With r²SCAN, we obtain for rhombohedral CaTh₂Co₂ [R3̄m] a mass density of 7.51 g/cc and a cohesive energy E_c of 4.69 eV atom⁻¹.
With r²SCAN+rVV10, we obtain for Si2PF11 [Cm] a mass density of 2.29 g/cc and an energy relative to the most stable decomposition products of 13 meV/atom.
With r²SCAN+rVV10, we obtain for trigonal Pb₃Te₂Se [P3̄m1] a mass density of 8.18 g/cc, an energy relative to the most stable decomposition products of 7 meV/atom and a cohesive energy E_c of 3.38 eV atom⁻¹.
Calculations on Ruddlesden–Popper Li₂SrNb₂O₇ [I4/mmm] with r²SCAN yield a mass density of 4.70 g/cc, an energy relative to the most stable decomposition products of 11 meV/atom and a cohesive energy E_c of 6.06 eV atom⁻¹.
With r²SCAN, we obtain for monoclinic K₃Si₃B₂O₁₀Cl [C2] a mass density of 2.58 g/cc, an energy relative to the most stable decomposition products of 34 meV/atom and a cohesive energy E_c of 5.80 eV atom⁻¹.
Calculations on orthorhombic KLiZn(N₃)₄ [I222] with r²SCAN yield a mass density of 1.70 g/cc, an energy relative to the most stable decomposition products of 243 meV/atom and a cohesive energy E_c of 3.99 eV atom⁻¹.
Calculations on monoclinic LiMg₂F₅ [C2/m] with r²SCAN+U yield a mass density of 2.96 g/cc.
Calculations on tetragonal Cs₂CdF₄ [I4/mmm] with r²SCAN yield a mass density of 5.10 g/cc, an energy relative to the most stable decomposition products of -8 meV/atom and a cohesive energy E_c of 3.63 eV atom⁻¹.
With r²SCAN, we obtain for orthorhombic Ti₃O₃N₂F₄ [Amm2] a mass density of 2.91 g/cc, an energy relative to the most stable decomposition products of 157 meV/atom, a cohesive energy E_c of 5.78 eV atom⁻¹ and a density of states at the Fermi level of 0.16 per eV per atom.
With r²SCAN+rVV10, we obtain for monoclinic NaAlSiO₄ [Pc] a mass density of 2.56 g/cc, an energy relative to the most stable decomposition products of 5 meV/atom and a cohesive energy E_c of 6.01 eV atom⁻¹. Experiment gives NaAlSiO4 (nephelite, P63) a density of 2.619 g/cm³ (294 K).
With r²SCAN, we obtain for CsBa2Ta3O10 [P4/mmm] a mass density of 7.38 g/cc, an energy relative to the most stable decomposition products of -6 meV/atom and a cohesive energy E_c of 6.74 eV atom⁻¹.
Calculations on trigonal HgSbO₃ [P3̄1m] with r²SCAN+rVV10 yield a mass density of 6.78 g/cc and a cohesive energy E_c of 3.62 eV atom⁻¹.
Calculations on monoclinic LaSBr (lanthanum sulfide bromide) [P2₁/c] with r²SCAN+D4 yield a mass density of 4.68 g/cc and an energy relative to the most stable decomposition products of -9 meV/atom. Experimentally, LaSBr (CeSI type, orthorhombic, Pbca) has a density of 4.72 g/cm³ (X-ray density).
With GGA-PBE, we obtain for Ti2Re [P-3m1] a mass density of 9.90 g/cc, an energy relative to the most stable decomposition products of -52 meV/atom, a cohesive energy E_c of 6.44 eV atom⁻¹ and a density of states at the Fermi level of 1.02 per eV per atom.
Calculations on tetragonal BaHCl (barium hydride chloride) [P4/nmm] with rev-vdW-DF2 yield a mass density of 4.21 g/cc and an energy relative to the most stable decomposition products of -43 meV/atom. When it is measured, the density is 4.15 g/cm³ (PbFCl type).
With r²SCAN+rVV10, we obtain for RbAsO2 [Pbcm] a mass density of 4.20 g/cc, an energy relative to the most stable decomposition products of -46 meV/atom and a cohesive energy E_c of 4.08 eV atom⁻¹.